Calculations on the reaction P-O + HBr → P-Br + H-O of one molecule with one P-O bond in phosphosilicate glass (P/Si molar ratio 0.125, simulated as Si32P4O74) (at one 1.58 Å bond picked for a low transition state and for a low product, with the attacked P bonded to 4 O, and the leaving O to 1 P and 1 Si at an angle of 143° to the bond, before the molecule comes) with r2SCAN+rVV10 (remark: the glass is a bond-switching model) yield a net Bader charge of the phosphorus atom under attack of 3.77 e and an atoms-in-molecules (AIM) net charge of the leaving oxygen of -1.61 e.